Simulation summary

Within DFT-LDA, C6 Nb1 Ta5 (space group P-6, hexagonal) (at 1.5 GPa) is found to have a computed energy band gap of 0.0 eV.